DFT results

formula; space group; case; method; result
BeSiS₃; P4̄2m, tetragonal; -; r2SCAN; formation energy from the elements -0.91 eV per atom
AgHg₂InS₄; I4̄2m, tetragonal; (101) surface plane; r²SCAN+rVV10; surface energy per unit area 0.41 J m-2
LaMg₃Sb₅Se₆S₆; Cm, monoclinic; -; r²SCANh; mean atomic volume 27.5 Å³/atom
Ge2Si2BrCl; P-3m1; -; HSE06; theoretical smallest direct gap 1.29 eV
WP; I4₁md, tetragonal; -; r2SCAN; "G-modulus 142 GPa; Young modulus 360 GPa"
Hf6Al7; R-3m; -; the Boltzmann equation for a metal (r²SCAN, scaled by Ziman's formula, with PBEsol's spin-orbit correction); phonon contribution to the resistivity at 77 K from Ziman's formula with the r2SCAN functional and any spin-orbit coupling (SOC) correction 7.53 μΩ·cm
Ac₂CuSbSe₅; Pnma, orthorhombic; -; r²SCAN+rVV10; "ρ 7.30 g/cm³; energy relative to the most stable decomposition products -3 meV atom⁻¹; cohesive energy E_c 4.57 eV per atom"
DyTaN₂; Pnma, orthorhombic; -; r2SCAN; formation energy from the elements -1.67 eV per atom
Sc₂SiBSe; R3m, rhombohedral; -; PBEsol; magnetic moment per atom 0.00 μB per atom
Pd₅SnTe₂; I4/mmm, tetragonal; -; r²SCAN+rVV10; mean atomic volume 19.8 Å³/atom
Nb₅TlPb₂Te₂; P4/mmm, tetragonal; -; rev-vdW-DF2; formation energy from the elements -0.12 eV per atom
3R-CuInO₂; -; -; AMSET without the carriers' screening of phonons (r²SCAN's bands fitted to HSE06's, with spin-orbit coupling); "p-type carrier mobility at 600 K computed with AMSET 2 cm² V⁻¹ s⁻¹; maximum p-type power factor at 600 K from AMSET 10.7 μW/(cm K²); thermoelectric power from AMSET for 10¹⁹ holes/cm³ at 600 K 599 uV/K; dimensionless figure of merit at 600 K, optimized over hole concentration, for an assumed phonon thermal conductivity 0.51; AMSET hole mobility along the second-best axis at 600 K 3 cm² V⁻¹ s⁻¹; polar optical phonon scattering rate of holes in the pure crystal at 600 K 328.0 per ps"
YRuSi3; Cmmm; -; r2SCAN; magnetic moment per atom 0.00 μB per atom
KVTeO₆; Cc, monoclinic; temperature: 300; Boltzmann equation in PET-MAD, on a structure that the potential relaxed and DFT didn't; "coherence fraction κ_C/κ_L at 300 K (MLIP, BTE) 55.28 %; relative contribution of four-phonon processes to the scattering of heat-carrying modes at 300 K, from the Boltzmann transport equation with a machine-learned potential 8.6 %; thermal-conductivity-weighted median phonon mean free path at 300 K from the BTE with a machine-learning interatomic potential 1.4 nm; MLIP lattice thermal conductivity in the a direction at 300 K from the phonon BTE 1.25 W/mK; κ_ph,b (300 K, MLIP + BTE) 1.41 W/mK; lattice contribution to the c-axis thermal conductivity at 300 K from Boltzmann transport theory with a machine learning potential (MLP) 1.47 W/mK"
MgBeS₂; Pna2₁, orthorhombic; -; DD-r²SCANH; DD-r²SCANH E_g(min. direct) − E_g(fundamental) 0.17 eV
Ga₈Te₇Se₅; P1, triclinic; -; DD-r²SCANH with spin-orbit coupling; DD-r²SCANH E_g(min. direct) − E_g(fundamental) 0.02 eV
InGa₃As₄; Pmn2₁, orthorhombic; -; r2SCAN; "G-modulus 41 GPa; Young modulus 103 GPa"
rhombohedral GeTe; -; -; G₀W₀@r²SCAN, with spin-orbit coupling where it matters, at 300 K; DOS mass of electrons m_de from G0W0 quasiparticle bands 0.53 m_e
Lu₂MoO₆; C2/c, monoclinic; -; r2SCAN; theoretical bandgap energy 2.05 eV
LaZn2PN4; I-42m; -; r2SCAN; magnetic moment per atom 0.00 μB per atom
delafossite CuScO2; R-3m; temperature: 300; Boltzmann equation in r²SCAN; "⟨Γ/ω⟩ (phonon BTE, r2SCAN, 300 K) 1.51 %; relative coherence contribution to the lattice thermal conductivity at 300 K (BTE, r2SCAN) 0.65 %"
PtSi2; Pnnm; (101) surface; r2SCAN; surface energy per unit area 0.91 J m-2
PbPt₂O₄; P1̄, triclinic; wavelength: 633, thickness: 10; r²SCAN+rVV10; "minimum plasma energy over polarizations 1.58 eV; intermediate-to-maximum principal plasma frequency ratio 0.41; reflectance (633 nm) 30 %; Q_LSP (−ε′/ε″) at 633 nm 0.00; color coordinate L* 57; a* (redness/greenness) 7"
Sc₂Ga₃O₆H(OH); P2/m, monoclinic; -; HSE06; formation energy from the elements -2.25 eV per atom